When the (0001) facet of Bi4PbTe7 (#164) (Te termination above Bi, Te and Bi, from the bulk band edges) is calculated with r2SCAN+rVV10, the electron affinity is 4.5 eV.

We ran r2SCAN+rVV10 on the (130) surface of BaLa2Te4 (Cmcm) (ending in BaTe over 2 Te, from the bulk band edges) and found that its electron affinity is 3.8 eV.

We ran r2SCAN on the (1 0 2) facet of Bi2HoO4Br (#123) (O termination above O and Bi, from the bulk band edges) (remark: 4f levels left out) and found that its electron affinity is 4.1 eV.

When the (0 0 1) facet of In2Ag2SeS3 (#5) (Ag termination above Se, from the bulk band edges) is calculated with HSE06, the electron affinity is 4.7 eV.

We ran r2SCAN+U on the (10-14) facet of Mn2La3Sb3O14 (#166) (a half layer of O termination above 2 O and LaMn2Sb, from the bulk band edges) and found that its electron affinity is 3.4 eV.

We ran HSE06 on the (1 0 1) facet of FeNaK2O3 (#67) (KFe termination above 2 O, from the bulk band edges) and found that its electron affinity is 0.2 eV.

We ran HSE06 on the (1 0 0) facet of Zn3CdSe4 (#38) (CdZnSe2 termination above Zn2Se2, from the bulk band edges) and found that its electron affinity is 4.1 eV.

We ran r2SCAN on the (1 0 0) facet of enargite (Cu3AsS4) (Cu2S2 termination above CuAsS2, from the bulk band edges) and found that its electron affinity is 5.6 eV.